Calculated properties

DFT (PBEsol) run on CaPtSn (P31m) finished: density of states within about 0.4 eV of the Fermi level = 0.478 states/eV per atom
PBEsol+SOC run on URhSn (P-62m) finished: net moment = 0.60 μB/atom
r2SCAN meta-GGA run on Hf3Ge2 (P4/mbm) finished: density of states within about 0.2 eV of the Fermi level = 0.609 states/eV per atom
r2SCAN+D3(BJ) run on NbMo3S3Se5 (Cm), Bi substituting for Se (site 3 of 5), 1 in 10 finished: density of states within about 0.4 eV of the Fermi level = 0.430 states/eV per atom
r2SCAN meta-GGA run on IrPt3Ni3 (0001) surface (R-3, #148), 8.6 Å thick layer finished: mean distance to the nearest neighbour = 2.561 Å, distance between the film's outermost nuclei = 6.566 Å, shortest distance between two atoms = 2.531 Å
r2SCAN meta-GGA run on HgZn4Te5 (Imm2) finished: energy of formation = -0.48 eV/atom
RS-DDH run on bixbyite indium sesquioxide, Mn atom occupying an In lattice site (site 1 of 2), 1 out of 16 finished: computed gap between filled and empty levels = 2.298 eV, net spin moment of the cell = 4 μB, largest spin moment on one atom = 3.597 μB
r2SCAN meta-GGA run on Rh5Ni4 (I4/mmm) finished: lattice constant a = 7.856 Å, lattice constant c = 3.675 Å, density = 10.97 g/cm³, mean distance to the nearest neighbour = 2.592 Å, shortest distance between two atoms = 2.590 Å
DFT-LDA run on TiMo2S6 (Cm), sheet, 2 layers (remark: doubtful) finished: work function = 6.24 eV
r2SCAN meta-GGA run on ordered Cs0.5Rb0.5SrCl3 (Cmmm, #65) finished: mean electron mass = 0.43 m_e
r2SCAN meta-GGA run on B2 cobalt monoaluminide (Pm-3m, #221) finished: density of states within about 0.4 eV of the Fermi level = 0.437 states/eV per atom
HSE06 hybrid DFT run on K2LiNiF6 (Fm-3m, #225), Cs atom occupying a K lattice site, 1 out of 6 (remark: doubtful: the cells may differ in a second way, such as a distortion that only some of them made, so their differences needn't come from the stated change) finished: substitution energy = 0.74 eV